| formula | symmetry | theory | result |
|---|---|---|---|
| Al4S7Sn | Pc, no. 7 | r²SCAN | root-mean-square displacement of Al along one axis at 298 K 0.104 angstrom; root-mean-square displacement of Sn along one axis at 298 K 0.140 angstrom; root-mean-square displacement of S along one axis at 298 K 0.115 angstrom |
| Ca2OsH6 | Fm-3m | r²SCAN | root-mean-square displacement of Ca along one axis at 298 K 0.086 angstrom; root-mean-square displacement of Os along one axis at 298 K 0.067 angstrom; root-mean-square displacement of H along one axis at 298 K 0.155 angstrom |
| Tl2CrO4 (dithallium chromate) | C2/m, no. 12 | r²SCAN | root-mean-square displacement of Tl along one axis at 298 K 0.188 angstrom; root-mean-square displacement of Cr along one axis at 298 K 0.151 angstrom; root-mean-square displacement of O along one axis at 298 K 0.190 angstrom |
| Lu2MnSe4 | Fd-3m, no. 227 | r²SCAN+rVV10 | root-mean-square displacement of Lu along one axis at 298 K 0.102 angstrom; root-mean-square displacement of Mn along one axis at 298 K 0.107 angstrom; root-mean-square displacement of Se along one axis at 298 K 0.100 angstrom |
| Ca2La3O14Sb3 | R-3m, no. 166 | r²SCAN | root-mean-square displacement of Ca along one axis at 298 K 0.094 angstrom; root-mean-square displacement of La along one axis at 298 K 0.072 angstrom; root-mean-square displacement of Sb along one axis at 298 K 0.053 angstrom; root-mean-square displacement of O along one axis at 298 K 0.080 angstrom |
| Ba2CrN3 | P-1, no. 2 | r²SCAN | root-mean-square displacement of Ba along one axis at 298 K 0.095 angstrom; root-mean-square displacement of Cr along one axis at 298 K 0.072 angstrom; root-mean-square displacement of N along one axis at 298 K 0.100 angstrom |
| B20 cobalt monosilicide | P213, no. 198 | r²SCAN | root-mean-square displacement of Co along one axis at 298 K 0.057 angstrom; root-mean-square displacement of Si along one axis at 298 K 0.061 angstrom |
| HoIS | Pmmn, no. 59 | r²SCAN+rVV10 | root-mean-square displacement of Ho along one axis at 298 K 0.105 angstrom; root-mean-square displacement of S along one axis at 298 K 0.107 angstrom; root-mean-square displacement of I along one axis at 298 K 0.162 angstrom |
| Li2Pt(OH)6 (lithium hexahydroxyplatinate) | P-3, no. 147 | r²SCAN+rVV10 | root-mean-square displacement of Li along one axis at 298 K 0.123 angstrom; root-mean-square displacement of Pt along one axis at 298 K 0.074 angstrom; root-mean-square displacement of O along one axis at 298 K 0.101 angstrom; root-mean-square displacement of H along one axis at 298 K 0.153 angstrom |
| InLaRh | P-62m, no. 189 | r²SCAN | root-mean-square displacement of La along one axis at 298 K 0.104 angstrom; root-mean-square displacement of Rh along one axis at 298 K 0.120 angstrom; root-mean-square displacement of In along one axis at 298 K 0.102 angstrom |
| C3Nb2V2 | C2/m, no. 12 | r²SCAN | root-mean-square displacement of Nb along one axis at 298 K 0.052 angstrom; root-mean-square displacement of V along one axis at 298 K 0.053 angstrom; root-mean-square displacement of C along one axis at 298 K 0.059 angstrom |
| H3LaS3 | P63/m, no. 176 | r²SCAN | root-mean-square displacement of La along one axis at 298 K 0.105 angstrom; root-mean-square displacement of H along one axis at 298 K 0.232 angstrom; root-mean-square displacement of S along one axis at 298 K 0.122 angstrom |
| CsAu3S2 | P-3m1 | r²SCAN+rVV10 | root-mean-square displacement of Cs along one axis at 298 K 0.184 angstrom; root-mean-square displacement of Au along one axis at 298 K 0.171 angstrom; root-mean-square displacement of S along one axis at 298 K 0.177 angstrom |
| Cr2NiB2 | Immm | r²SCAN | root-mean-square displacement of Cr along one axis at 298 K 0.054 angstrom; root-mean-square displacement of Ni along one axis at 298 K 0.057 angstrom; root-mean-square displacement of B along one axis at 298 K 0.067 angstrom |
| BrClHSc | P63mc, no. 186 | r²SCAN+rVV10 | root-mean-square displacement of Sc along one axis at 298 K 0.089 angstrom; root-mean-square displacement of H along one axis at 298 K 0.144 angstrom; root-mean-square displacement of Br along one axis at 298 K 0.097 angstrom; root-mean-square displacement of Cl along one axis at 298 K 0.102 angstrom |
| rock-salt strontium monoxide | - | r²SCAN | root-mean-square displacement of Sr along one axis at 298 K 0.077 angstrom; root-mean-square displacement of O along one axis at 298 K 0.087 angstrom |